rhombohedral BiFeO3 (R3c); optB86b-vdW; net magnetic moment: 0.00 μB/atom; vs lab value: BiFeO3 (perovskite): saturation moment per atom 0.01 μB (in a saturating field, 5 K, weak ferromagnetism of canted antiferromagnet, epitaxial film, SQUID magnetometry)
LaFeO$_3$ (Pm-3m, cubic), at 3 GPa; PBEsol; net magnetic moment: 0.53 μB/atom; vs lab value: LaFeO3 (orthorhombic perovskite, Pnma) at ambient pressure: saturation moment per atom 0.0088 μB (single crystal, in a saturating field, weak ferromagnetic moment of canted antiferromagnet)
FeCoB$_2$ (P2$_1$/m, monoclinic); PBEsol; net magnetic moment: 0.25 μB/atom
Mn5FeGe2 (Amm2); PBEsol; net magnetic moment: 1.15 μB/atom
AuMnC$_2$O$_6$ (R-3, rhombohedral); WC; net magnetic moment: 0.40 μB/atom
Cu$_2$CdSnO$_4$ (P-3m1, trigonal), +1.2% biaxial strain in the (0001) plane; PBEsol (remark: doubtful); net magnetic moment: 0.07 μB/atom
EuPt2In6Al (I4/mmm); PBE+U; net magnetic moment: 0.00 μB/atom
TiMn$_5$Sn$_2$ (Amm2, orthorhombic), -1.5% biaxial strain in the (100) plane; PBE (remark: doubtful); net magnetic moment: 1.13 μB/atom
Cs$_2$CoP$_2$O$_7$ (P-42$_1$m, tetragonal); PBE+U; net magnetic moment: 0.00 μB/atom
BaFe$_2$HfO$_6$ (P4/mmm, tetragonal); r2SCAN; net magnetic moment: 0.58 μB/atom
SrCaMnF$_6$ (Aea2, orthorhombic); r2SCAN; net magnetic moment: 0.00 μB/atom
Li$_2$Mn$_3$SbO$_8$ (P31c, trigonal); PBE+U; net magnetic moment: 0.86 μB/atom
Rb$_2$CoNi$_3$F$_{10}$ (P-1, triclinic); PBE+U; net magnetic moment: 0.56 μB/atom
VFeO$_3$ (R3, rhombohedral); PBE; net magnetic moment: 0.00 μB/atom; vs lab value: VFeO3 (phase not stated): saturation moment per atom 0.03 μB (4.2 K, at 11 kG, weak net moment, vibrating coil magnetometer)
L10 NiAu, spins alternating (001) planes; r²SCAN+rVV10; net magnetic moment: 0.00 μB/atom
LaVO$_3$ (Pm-3m, cubic); PBE (remark: doubtful); net magnetic moment: 0.12 μB/atom